{"formula": "Th₃MoN₆", "sg": "Cmc2₁, no. 36", "xc": "HSE", "calculated least direct gap [eV]": 3.27, "calculated band gap with spin-orbit coupling [eV]": 3.04, "calculated least direct gap with spin-orbit coupling [eV]": 3.23}
{"formula": "LiPb2SbTe4", "sg": "P2/m", "xc": "r2SCAN+rVV10", "calculated least direct gap [eV]": 0.18, "calculated band gap with spin-orbit coupling [eV]": 0.00}